Computed values

Cs2KRbSe6 in Cm, on the lattice of Cs2KRbTe6 / MS0 / computed lowest direct bandgap: 1.517 eV
C6CoCs2N6Na in Fm-3m, +3.6% biaxial strain in the (001) plane / GGA-PBEsol / computed lowest direct bandgap: 4.381 eV
N8Si5Sn in I-4 / DD-RSH-CAM / computed lowest direct bandgap: 5.590 eV
KSbF4 in C2 / DSH / computed lowest direct bandgap: 8.087 eV
AuKO8S2 in P-1 / HSE / computed lowest direct bandgap: 3.645 eV / median of the optical transition energies: 10.41 eV
CCuNO in P21/m, -0.75% biaxial strain in the (001) plane / TPSSh / computed lowest direct bandgap: 3.972 eV
potassium hydrogen difluoride in P63/mmc, on the lattice of TlHF2 / HSE / computed lowest direct bandgap: 8.138 eV / Voigt–Reuss–Hill shear modulus: 6.17 GPa / modulus of elasticity (Hill average): 14.95 GPa / c11: 15.96 GPa / c12: 3.37 GPa / c13: 3.01 GPa
Hg2SSe2Zn in Cmc21 / evGW0@r2SCAN / computed lowest direct bandgap: 0.594 eV